- Ga3 Pd2 [P-3m1, #164]: MACE-MPA-0 (machine-learned potential) lowest zone-centre optic mode frequency (negative when imaginary) 82.59 1/cm
- brownmillerite-type Sr2In2O5, -1.6% axial strain in the [100] direction: r²SCAN lowest zone-centre optic mode frequency (negative when imaginary) 86.99 1/cm, mean clamped-ion dielectric constant 3.860, directionally averaged long-wavelength refractive index 1.965
- L21 Co2MnGa: HISS (remark: doubtful) lowest zone-centre optic mode frequency (negative when imaginary) 174.2 1/cm
- C54 TiSi2, -1.2% axial strain in the [100] direction: MACE-MPA-0 (machine-learned potential) lowest zone-centre optic mode frequency (negative when imaginary) 184.1 1/cm